Q: What does HISS give for an O vacancy near the interface of amorphous Al2O3 on β-Ga2O3(-201) (3.1 Å into the β-Ga2O3 from interface 2, at a site bonded to 3 Ga) (remark: one site in one model; a metastable level in HSE06; the same calculation in HSE06 missed its lab check)?
A: The (+2/+1) charge transition level above the VBM of β-Ga2O3 is 4.37 eV and the (+1/0) charge transition level above the VBM of β-Ga2O3 is 3.90 eV.

Q: What does r2SCAN ΔSCF on r2SCAN+rVV10 geometries give for a surface Al atom (bonded to 5 O; 1.6 Å below the adsorbate-free surface's top heavy atom) beside reacted MoF6 (split into F4Mo (on Al and O) and 2 × F (on Al)) on clean α-Al2O3(0001) (coverage 0.73 per nm²) (remark: its lab check passed, but had no case like this; its calibration, in a metal, may not carry over; other products may be lower)?
A: The Al 2p3/2 XPS peak position on a binding-energy scale zeroed at the adsorbate-free surface's vacuum level and calibrated with one measured line is 79.47 eV.

Task: estimate the ωB97M-V//ωB97X-D3(BJ) result for gaseous La(iPrCp)3 (name: tris(isopropylcyclopentadienyl)lanthanum).
Answer: La 5d character of the excess-electron orbital in the rearranged anion 65 %, La 6s character of the excess-electron orbital in the rearranged anion 16 %, C 2p character of the excess-electron orbital in the rearranged anion 14 % and RMS radius of the excess-electron orbital in the rearranged anion 2.5 Å

Task: estimate the LAK on r2SCAN geometries result for an In atom (bonded to 6 O; 3.74 Å from the defect) at interstitial H (charge +1; as a hydroxyl; nearest metals Zn at 2.5 Å, Zn at 2.5 Å, Zn at 2.5 Å, Zn at 2.6 Å and Zn at 2.7 Å) in amorphous ternary oxide containing indium and zinc in a mole ratio of 1 to 3 (remark: such values missed their lab check, which had only other elements; a learned potential made the glass).
Answer: ¹¹⁵In quadrupolar coupling constant C_Q -203 MHz

Task: estimate the r2SCAN+rVV10 result for perovskite SrTiO3 with 4 Sr replaced by Ba in a supercell of 8 formula units (one quasi-random cell, (001) film clamped to the lattice of SrMoO3, space group Cc, pseudocubic axes a ≤ b) (remark: this method missed its lab check; for one orientation of the dopants; the cell is polar, so this may be a frozen ferroelectric's response; r2SCAN+rVV10 missed a lab check of how strain shifts anatase's soft mode; omits the quantum motion that keeps real SrTiO3 non-polar).
Answer: soft phonon frequency for polarization along a 149 cm-1, ω_soft (E ∥ b) 149 cm-1, soft-mode frequency along the c axis 93 cm-1, soft-mode dielectric strength normalised to the sum over all polar phonons (E ∥ a) 0.28, relative contribution of the soft mode to the lattice dielectric constant along b 0.28 and relative weight of the soft mode in the phonon part of the permittivity (E ∥ c) 0.61

Task: estimate the harmonic transition-state theory on r2SCAN+rVV10//rev-vdW-DF2 result for the reaction Si2Cl6* → 2 SiCl3* on Si-terminated tetragonal MoSi2(112) (remark: the same calculation in rev-vdW-DF2 missed its lab check on barriers; the path may rise further; only an estimate, as no saddle converged).
Answer: log10(k_f/s⁻¹) at 200 °C 5.0, log10(k_f/s⁻¹) at 300 °C 6.3, log10(k_f/s⁻¹) at 400 °C 7.2, lg(k_rev/s⁻¹) at 300 °C, site-normalised, unit coverages -9.9 and log10 of the reactive sticking coefficient at 300 °C -5.9

Task: estimate the ωB97M-V//ωB97X-D3(BJ) result for the gas-phase dissociation Cu(vtms) → Cu + SiMe3(vinyl) (vtms: vinyltrimethylsilane) (remark: not checked against measurements).
Answer: BDE at 0 K 0.37 eV

Task: estimate the optB88-vdW//r2SCAN+rVV10 result for the reaction [C4H10O2Si]H* + RuO4 → [C4H10O2Si]ORuO2(OH)* at a full inhibitor layer of butyltrihydroxysilane (bound by Si(nBu)(OH)3 + H* → SiC4H11O2* + H2O; 2.8 per nm²), less one molecule per cell, on non-crystalline SiO2 with 4.1 surface OH groups per square nanometer (1.45 nm² cell) (remark: not checked against measurements; an unconfirmed saddle; one patch of a glass that a learned potential made; the slab has a lower form).
Answer: saddle-point energy relative to the isolated reactants 0.44 eV and surface reaction barrier starting from the adsorbed state 1.18 eV

Q: What does PBE0-D3(BJ)//ωB97X-D3(BJ) give for the NH2⁻ + VO(NH2) fragmentation channel in DEA to gaseous VO(NH2)2 (remark: not checked against measurements)?
A: The reaction threshold energy from thermochemistry at 0 K is 3.45 eV.

Q: What does ωB97M(2)//PBE0-D3(BJ) give for the gas-phase reaction RhCp(chd) → RhCp + chd (chd: 1,3-cyclohexadiene) (remark: not checked against measurements)?
A: The bond dissociation enthalpy, ΔH_298 is 371.5 kJ/mol.

Task: estimate the r2SCAN+rVV10 result for the reaction Br* + H* → HBr(g) (recombinative desorption) at the two atoms of one dimer (Si-Br and Si-H) on 2×1-reconstructed Si(001) with all other surface sites terminated by Cl (2.36 nm² cell) (remark: the saddle may be that of another motion).
Answer: saddle-point distance R(Br···H) of the bond formed in the reaction 1.43 Å, TS bond length of the scissile Si-H bond 3.38 Å and TS bond length of the scissile Si-Br bond 2.68 Å

Q: What does r2SCAN+rVV10 give for the reaction Mo(PhEt)2 → Mo(PhEt)* + PhEt* (Mo(PhEt)2 = bis(ethylbenzene)molybdenum) at a full inhibitor layer of acetic acid (bound by AcOH → C2H3O2* + ½ H2; 5.6 per nm²), less one molecule per cell, on pristine TiN(100) (1.78 nm² cell) (remark: not checked against measurements; a spectator ligand has slipped on or left its metal; from a constrained structure, not a true saddle)?
A: The saddle-point energy relative to the isolated reactants is 1.78 eV, the surface reaction barrier starting from the adsorbed state is 2.86 eV and the change in transition-state energy due to the inhibitor (inhibited − uninhibited, most favorable site on each) is 1.81 eV.

Q: What does r²SCAN give for P hopping between interstitial positions in TiSi2 (space group Fddd) (at rest P takes a site of Si and pushes that atom out, with a the shortest axis and c the longest, at the highest saddle for diffusion along [100], P next to 5 Ti and 9 Si, host Si displaced off the lattice sites)?
A: The Bader charge on P is -1.17 e and the phosphorus atomic volume V from Bader partitioning is 17.6 Å³.

Task: estimate the B2GP-PLYP-D3(BJ)//ωB97X-D3(BJ) result for gaseous MeSH (name: methanethiol).
Answer: vertical IP 9.35 eV and AIE 9.28 eV

Q: What does HSE06-D3(BJ)//r2SCAN+rVV10 give for the reaction O-SiH2(NHtBu)* + H2O → O-SiH2(OH)* + tBuNH2 (co-reactant's ligand exchange; following O-H* + SiH2(NHtBu)2 → O-SiH2(NHtBu)* + tBuNH2; the grafted Si is bonded to one O of the surface) on amorphous InGaZnO4 with 6.9 OH per nm² (1.16 nm² cell) (remark: r2SCAN+rVV10 missed its lab check on barriers; one patch of a glass that a learned potential made)?
A: The barrier height referenced to the adsorbed state is 0.53 eV, the energy of the transition state above the separated reactants is -0.10 eV, the E_b,rev referenced to the adsorbed products is 0.74 eV and the overall reaction barrier, maximum energy rise from any state to a subsequent state, including product desorption is 0.60 eV.

Task: estimate the scalar-relativistic LDA result for the isolated neutral Be–Sc diatomic system (lowest electronic state found, relative to the separate atoms) (remark: not checked against measurements).
Answer: interaction energy at a separation of 0.7 Å 92.93 eV, interaction energy at a separation of 0.8 Å 57.47 eV, interaction energy at a separation of 0.9 Å 35.10 eV, interaction energy at a separation of 1 Å 21.50 eV, interaction energy at a separation of 1.1 Å 13.41 eV and interaction energy at a separation of 1.2 Å 8.664 eV